## amorphous InGaZnO4, In atom (bonded to 5 O; 3.93 Å from the defect) at interstitial H (charge +1; as a hydroxyl; nearest metals Ga at 2.3 Å, Zn at 2.4 Å, Zn at 2.6 Å, In at 2.8 Å and In at 2.8 Å)
DFT-r2SCAN results
remark: not checked against measurements; a learned potential made the glass; includes a lasting rearrangement of the glass; without the cell's charged background, about 0.2 eV higher per unit of positive charge; with the core hole its sign may differ
ΔEB(In 1s, initial state) with respect to the pristine-film In average: 0.07 eV
initial-state ΔBE(In 1s) vs. the same atom without the defect: -0.20 eV